Simulation summary

DFT-PBE gives bcc indium a theoretical density of 6.883 g cm⁻³, a mean NN distance of 3.301 angstrom, a cell length a of 3.812 angstrom and a shortest distance between indium and a neighbouring atom of 3.301 angstrom. Experimentally, In (distorted ccp, I4/mmm) has a density of 7.31 g/cm³. rev-vdW-DF2 gives WTa3Se2Te6 (P3m1) a theoretical density of 8.948 g cm⁻³, a mean NN distance of 2.727 angstrom, a cell length a of 3.582 angstrom, a c of 27.56 angstrom and a mean distance d_avg of the 6 nearest atoms from the Ta site of 2.764 angstrom. DFT-PBEsol gives molybdenum monocarbide (F-43m) a theoretical density of 7.169 g cm⁻³, a mean NN distance of 2.010 angstrom, a cell length a of 4.642 angstrom and a mean distance d_avg of the 4 nearest atoms from the Mo site of 2.010 angstrom. Experimentally, MoC (phase not stated) has a density of 8.5 g/cm³ (pycnometry). DFT-PBE predicts that Zn3Ge3Sb4F4 (Imm2) has a theoretical density of 5.330 g cm⁻³, a mean NN distance of 2.290 angstrom, a cell length a of 6.900 angstrom, a lattice constant b of 8.267 angstrom, a c of 10.68 angstrom and a mean distance d_avg of the 4 nearest atoms from the Sb site of 2.852 angstrom.